Crystal & Space group & Case & Functional & Atomic volume [Å3/atom] \\
\hline
Ti3B2Si & P6_3/mmc & +1.6% biaxial strain parallel to (0001) & GGA-PBEsol & 13 \\
Ni6SbS2 & I4mm & - & PET-OMat-S (machine-learned potential) & 13 \\